Computed values

compound & symmetry & system & functional & remark & result \\
\hline
trigonal S$_7$SeSn$_2$Zr$_2$ & P3m1 & - & PBE+D3(BJ) & - & K$_0$ 38 GPa \\
GaTe & - & sheet & HSE03 & - & valence band maximum below the vacuum level 5.39 eV \\
tetragonal As$_4$CdGe$_2$Mg & I$\bar{4}$ & - & LDA & doubtful: it includes the strain energy of another functional's geometry & enthalpy of mixing ΔH$_{mix}$ from the I$\bar{4}$2d end members CdGeAs$_2$ and MgGeAs$_2$ -1.107 meV atom⁻¹ \\
(11$\bar{2}$0)-oriented trigonal AsIn$_3$PSb surface & P3m1 & 8.7 Å film & GGA-PBEsol & - & avg. NN distance r$_{NN}$ 2.611 Å; distance between the top and bottom atomic planes of the slab 7.688 Å; shortest interatomic distance 2.516 Å \\